Simulation summary

TM predicts that a Vac_O⁰ center (site 12 of 12) in CdGa₅Al₅O₁₆ in Cm (pure-element reservoirs, 27-atom supercell) (remark: doubtful: it includes the strain energy of another functional's geometry) has a formation energy E_f of 4.91 eV. TM gives a neutral As-on-Al antisite (next to 4 P) in GaAl3P3As in Amm2 (32-atom cell, from the pure elements) (remark: doubtful: it includes the strain energy of another functional's geometry) a formation energy E_f of 2.67 eV. rev-vdW-DF2 predicts that a Vac_Au⁰ center in Mg₃AuN in Pm3̄m (pure-element reservoirs, 40-atom supercell) (remark: doubtful: it includes the strain energy of another functional's geometry) has a formation energy E_f of 1.97 eV. r2SCAN gives a neutral Si vacancy (site 4 of 7) in Ge3Si7C2 in Cm (36-atom cell, from the pure elements) a formation energy E_f of 2.98 eV. PBEsol predicts that a Hᵢ⁰ center in V₁₃Cr₃ in Amm2 (32-atom cell, Cr-rich growth conditions) has a formation energy E_f of -0.50 eV. r2SCAN+rVV10+SOC gives a neutral Ti-on-Zr antisite (site 2 of 2) in Zr2TiSn2Se10 in P3m1 (45-atom cell, from the pure elements) (remark: doubtful: it includes the strain energy of another functional's geometry) a formation energy E_f of 0.96 eV. PBEsol predicts that a Vac_B⁰ center in MgB in R3̄m (52-atom cell, B-rich growth conditions) has a formation energy E_f of 2.19 eV. WC predicts that a Vac_S⁰ center in a sheet of GaSF (pure-element reservoirs, 48-atom supercell) (remark: doubtful: it includes the strain energy of another functional's geometry) has a formation energy E_f of 3.13 eV. PBEsol+D3(BJ) predicts that a Vac_Cd⁰ center (next to 4 Te) in Mg₃Cd₃STe₅ in P3m1 (pure-element reservoirs, 48-atom supercell) (remark: doubtful: it includes the strain energy of another functional's geometry) has a formation energy E_f of 2.48 eV. HSE06 gives a Sc_Ir⁰ center (site 3 of 3) in Sc₆Ir₅Pt in Cmmm (pure-element reservoirs, 36-atom supercell) (remark: doubtful: it includes the strain energy of another functional's geometry) a formation energy E_f of 2.53 eV. TM predicts that a neutral Mn-on-W antisite in WCrMn4 in F-43m (24-atom cell, from the pure elements) (remark: doubtful: it includes the strain energy of another functional's geometry) has a formation energy E_f of 0.47 eV. rSCAN gives a Liᵢ⁰ center in SrZrTeO₆ in P312 (pure-element reservoirs, 27-atom supercell) (remark: doubtful: it includes the strain energy of another functional's geometry) a formation energy E_f of -1.30 eV. r2SCAN gives a neutral Cs vacancy in CsMg2Zn2As3 in P-4m2 (32-atom cell, from the pure elements) a formation energy E_f of 3.05 eV. r2SCAN predicts that a Vac_Pd⁰ center (site 3 of 5) in La₃ScPd₁₂ in P4/mmm (pure-element reservoirs, 32-atom supercell) has a formation energy E_f of 1.34 eV. HSE06 predicts that a Mg_Mo⁰ center in MgMoRh₂ in P4/mmm (pure-element reservoirs, 32-atom supercell) (remark: doubtful: it includes the strain energy of another functional's geometry) has a formation energy E_f of -0.30 eV. HSE06 predicts that a neutral Te-on-Zn antisite (site 2 of 3) in Cd4Zn3S5Te2 in R3m (42-atom cell, from the pure elements) (remark: doubtful: it includes the strain energy of another functional's geometry) has a formation energy E_f of 3.06 eV. r2SCAN predicts that a neutral Se vacancy (next to 2 Mg, 3 Na and 1 Zr) in Na2MgZrSe4 in P2/m (32-atom cell, from the pure elements) has a formation energy E_f of 3.37 eV. HSE06 gives a neutral In vacancy (site 1 of 3) in Sc2In3N5 in R3m (30-atom cell, from the pure elements) (remark: doubtful: it includes the strain energy of another functional's geometry) a formation energy E_f of 6.27 eV. MACE-MPA-0 (machine-learned potential) predicts that a neutral C interstitial in Hf3TiIr12 in P4/mmm (32-atom cell, from the pure elements) has a formation energy E_f of 0.08 eV. r2SCAN predicts that a neutral Cu-on-Zn antisite in La4CuZn in P4/mmm (24-atom cell, from the pure elements) has a formation energy E_f of 0.47 eV. r2SCAN+SOC gives a Hᵢ⁰ center in Y₈GeAs₃Te₃ in R3̄m (pure-element reservoirs, 30-atom supercell) (remark: doubtful: it includes the strain energy of another functional's geometry) a formation energy E_f of -0.59 eV. optB88-vdW gives a Vac_Ag⁰ center (next to 3 Ag, 3 Ir and 8 Sc) in Sc₄IrAg₃ in R3̄m (pure-element reservoirs, 32-atom supercell) (remark: doubtful: it includes the strain energy of another functional's geometry) a formation energy E_f of 1.09 eV. PBEsol predicts that a neutral Ni-on-Cu antisite (site 2 of 2) in Sc4NiCu3 in P4/mmm (32-atom cell, from the pure elements) has a formation energy E_f of -0.45 eV. SevenNet-l3i5 (machine-learned potential) gives a Vac_Se⁰ center (next to 4 Zn) in CdZn₃S₂Se₂ in Pm (pure-element reservoirs, 32-atom supercell) a formation energy E_f of 3.53 eV.